Computed values

diamond-cubic Ge (space group Fd-3m), interstitial Ti, at the measured lattice, charge +2, spin 1, about C3v symmetry, nucleus: Ge with 4 Ge at 2.45 to 2.57 Å and 1 Ti at 2.83 Å, 2.83 Å from the atom with the most spin, mean of 3 alike | r²SCAN on HSE06 geometries (remark: a mean over unlike nuclei or directions) | spin-up minus spin-down electron count in the atom's Voronoi cell 0.039 electrons
a single Na adatom on Al(100) | GGA-PBEsol (remark: the same calculation in r2SCAN+rVV10 missed its lab check on barriers) | ΔE_hop, easy direction 0.135 eV
α-cristobalite SiO2(101) with 4.9 single silanols per nm², band of the O-H stretch of hydrogen-bonded OH bonded to Si (the lower in wavenumber of 2 such; one mode per cell) at the reacting site after the step O-SiMe3* + SiH(NMe2)3 → O-SiH(NMe2)2* + SiMe3(NMe2) (earlier: SiMe3(NMe2) binds at O-H and loses NMe2 as HNMe2), 1.6 nm² cell | GGA-PBEsol (remark: such values missed their lab check in r2SCAN+rVV10; the product may have lower forms) | ω_harm 2168 cm^-1
gaseous AlMe2(NEt2), name: (diethylamido)dimethylaluminium | CCSD(T)//ωB97X-D3(BJ) | first vertical ionization energy 8.09 eV
addition reaction WO2Cl2 + GeH4 → W(GeH3O)(OH)Cl2 in the gas phase | transition-state theory with Eckart tunneling on ωB97M-V//ωB97X-D3(BJ) (remark: not checked against measurements; needs a change of spin, so may be far slower; may be far slower at low pressure; a path in another spin may be far faster; strong spin-orbit coupling is left out) | decadic logarithm of the fraction of reactive collisions for the singlet pathway in the infinite-pressure limit at 100 °C -35.3 | decadic logarithm of the fraction of reactive collisions for the singlet pathway in the infinite-pressure limit at 200 °C -28.7 | decadic logarithm of the fraction of reactive collisions for the singlet pathway in the infinite-pressure limit at 300 °C -24.4 | decadic logarithm of the fraction of reactive collisions for the singlet pathway in the infinite-pressure limit at 400 °C -21.3
monoclinic gallium oxide, Al_{Ga}–Be_{Ga}, charge +1, spin 1, on the Ga site with 4 O at a mean 1.84 Å and the Ga site with 6 O at a mean 2.00 Å, about C1 symmetry, nucleus: Ga with 6 O at 1.91 to 2.18 Å, 2.18 Å from the atom with the most spin | DD-PBE0 on HSE06 geometries (remark: the isotropic part lacks core polarization) | isotropic hf interaction constant a of ⁶⁹Ga -19.2 MHz | dipolar hyperfine coupling T(⁶⁹Ga) (A∥ = A_iso + 2T) -0.09 MHz
(001) face of monoclinic HfO2, reconstructed while bare and then modified by replacing O with 2 F at 5.7 per nm², recoil ejection of HfF from the surface, simulated at 0 K in a 1.06 nm² cell, one trajectory: HfF (3 Hf-O and 3 Hf-F bonds to the surface, Hf 1.69 Å below the highest atom) kicked as a whole along the outward normal with 12.41 eV, the departing fragment being the kicked atoms plus any ligands held on them, less any that have broken away | r²SCAN molecular dynamics (remark: may be off, as the trajectory didn't conserve energy well) | greatest force pulling the departing fragment back 5.08 eV/Å | rise of the departing fragment at the peak restoring force 1.60 angstrom
bond-breaking step RhCl3* → RhCl2* + Cl* on hydrogen-precovered rhodium (111), 11.9 H nm⁻², supercell area of 1.01 nm² | harmonic transition-state theory on optB88-vdW//rev-vdW-DF2 (remark: the same calculation in rev-vdW-DF2 missed its lab check on clean surfaces' barriers; may be too fast, as any rise to the separated fragments isn't counted) | base-10 logarithm of the forward reaction rate constant in s⁻¹ at 200 °C 9.8 | base-10 logarithm of the forward reaction rate constant in s⁻¹ at 300 °C 10.3 | base-10 logarithm of the forward reaction rate constant in s⁻¹ at 400 °C 10.7 | log10 γ (reaction probability per gas-phase collision with the surface, no blocking by the layer, 300 °C) 0.0
regular O atom near the interface of amorphous SiO2 on rutile SnO2(101), 0.8 Å into the amorphous SiO2 from interface 1, total charge +1, reaction: O-H → H on another O, sought towards the channel's middle | HISS (remark: one path at one site in one model; a route with other bond changes is lower; not checked against measurements) | forward activation energy 1.81 eV | reverse activation energy 1.06 eV
clean β-Si3N4(0001) slab, C atom (bonded to H and 2 C) of intact adsorbed Pt(MeCp)Me3, coverage = 0.67/nm2 | r²SCAN ΔSCF on r²SCAN+rVV10 geometries (remark: not checked against measurements; the surface is metastable, as it has a lower form; partly dissociated, with a bond stretched by over 18%; at best metastable, as a reacted form is lower) | core-level C 1s binding-energy shift (relative to C bonded to H, 2 C and Pt in gaseous Pt(MeCp)Me3, 1.43, 1.43 and 2.33 Å from its heavy neighbours) 0.01 eV | initial-state part of the C 1s shift (relative to C bonded to H, 2 C and Pt in gaseous Pt(MeCp)Me3, 1.43, 1.43 and 2.33 Å from its heavy neighbours) 1.24 eV | final-state (screening) part of the C 1s shift (relative to C bonded to H, 2 C and Pt in gaseous Pt(MeCp)Me3, 1.43, 1.43 and 2.33 Å from its heavy neighbours) -1.23 eV
zb-GaN:Zn,Sn with Zn on 4.17% and Sn on 4.17% of cation sites, cell and ions relaxed to zero stress, single Ga44Zn2Sn2N48 SQS cell | r²SCAN+rVV10 | average AIM (Bader) charge of Ga 1.65 e | average AIM (Bader) charge of Sn 2.02 e | average AIM (Bader) charge of Zn 1.11 e | average AIM (Bader) charge of N -1.65 e
shorted metal-ferroelectric-metal structure of Pca2_1 Hf0.5Zr0.5O2(001) with N-terminated TiN(111) as top and bottom electrodes, 8 cation planes thick, ordered alloy, rock-salt TiN strained to fit the film, abrupt single-domain model, polarization counted from cubic fluorite, with 1 O removed for each outermost cation at its top interface, polarized away from the top interface | r²SCAN+rVV10 (remark: not checked against measurements) | polarisation perpendicular to the film for its central atomic structure at E = 0, relative to Fm-3m fluorite 73.1 μC/cm2 | electric displacement D at the film center 78.9 μC/cm2 | strain normal to the interface at the film's mid-thickness, taking bulk with the same in-plane lattice as zero -1.0 % | mean out-of-plane polar cation–anion off-centring in the bulk material 0.29 angstrom
8-formula-unit BaTiO3 perovskite supercell with 2 Na substituted for Ba and 2 Ta for Ti, single SQS supercell, relaxed to zero stress, Cm symmetry, pseudocubic lattice with a ≤ b ≤ c, monodomain at 0 K, strain clamped | LDA (remark: the same calculation in r2SCAN+rVV10 missed its lab check; the cell is polar, so this may be a frozen ferroelectric's response) | Tr(ε_static)/3 85.4 | static dielectric constant along a 106 | static dielectric tensor component ε_bb 106 | static dielectric constant along c 45.0
CH3CH2I* → CH2CH2I* + H* on Ru(0001) with 1.9 nm⁻² of preadsorbed 1,3-cyclohexadiene, 1.59 nm² cell, chd: 1,3-cyclohexadiene | RPBE//rev-vdW-DF2 (remark: only an estimate, as no saddle converged; a reactant or product has no intact minimum; further bonds break past the saddle) | E_TS − E_IS, with the adsorbed reactant as initial state 1.30 eV
TiN(100) after 1.4 per nm² N-to-3 F replacements on the bare surface, recoil ejection of F from the surface, one trajectory with 9.946 eV imparted along the outward normal to F lying 2.01 Å below the uppermost atom and held to the surface by 5 F-Ti bonds, 0.71 nm² surface cell at 0 K | r²SCAN molecular dynamics | kinetic energy of the fluorine atom's motion normal to the surface at 5.41 fs into the trajectory 9.45 eV | kinetic energy of the fluorine atom's motion normal to the surface at 11.08 fs into the trajectory 8.00 eV | kinetic energy of the fluorine atom's motion normal to the surface at 16.33 fs into the trajectory 6.15 eV | kinetic energy of the fluorine atom's motion normal to the surface at 23.67 fs into the trajectory 4.47 eV | kinetic energy of the fluorine atom's motion normal to the surface at 32.08 fs into the trajectory 3.55 eV | kinetic energy of the fluorine atom's motion normal to the surface at 39.88 fs into the trajectory 2.91 eV
NH3-promoted aqueous-phase hydrolysis of the Si-Ge linkage in the SiH(GeH3)(OH)-GeH3 cluster representing SiGe, associative pathway, 3 additional explicit waters, etchant concentration 1 mol/L | LC-ωPBE-D3(BJ)/SMD//B3LYP-D4 (remark: this method missed its lab check; in ωB97M-V/SMD it lies below a neighboring minimum, so is no barrier from that side) | G(TS2) − G(separated reactants) for the Si–Ge bond-breaking step at 25 °C 54.8 kJ/mol